DFT results

r²SCAN+rVV10 predicts that the 6-cation-layer rutile (P42/mnm) GeO<sub>2</sub>(110) slab in vacuum (2×1 cell, bare, 1 Hf_Ge per 36 Å² cell, dopants in the second cation layer) (remark: this method missed its lab check) has a segregation energy from the film's middle (negative if favorable) of -0.186 eV per Hf.
transition-state theory on RPBE with r²SCAN+rVV10's prefactor gives a single Au adatom on bare TaC(100) (remark: the same calculation in r2SCAN+rVV10 missed its lab check on barriers; only a scale, as the barrier is under 3 kT) a single-path hopping rate in the most favorable direction at 100 °C of 8.2e+10 s⁻¹, a single-path hopping rate in the most favorable direction at 250 °C of 1.8e+11 s⁻¹ and a single-path hopping rate in the most favorable direction at 400 °C of 2.7e+11 s⁻¹.
r²SCAN + one-dimensional multiphonon theory with HSE06 coupling predicts that a H<sub>i</sub> center in zinc-blende ZnSe (total magnetic moment 1 μB for q = 0 and 0 μB for q = -1) (remark: one charge is never the lowest (negative U); one vibration describes it poorly; from an extrapolated curve; other routes probably dominate; near or past the s-wave limit, so it only shows fast capture; such values missed their lab check badly, and real capture can be far faster) has a hole capture cross section by direct multiphonon emission at 300 K for the defect in charge state -1 of 5.5e-14 cm².
DD-PBE0 on HSE06 geometries gives Y<sub>Al</sub>–Y<sub>Al</sub> in wurtzite AlN (charge -1, spin 1/2, about Cs symmetry, nucleus: Al with 4 N at 1.85 to 1.90 Å, 3.18 Å from the atom with the most spin, mean of 2 alike) a ²⁷Al nuclear quadrupole coupling constant (NQCC) of -2.71 MHz and a spin density integrated over the atom's Voronoi cell of 0.005 electrons.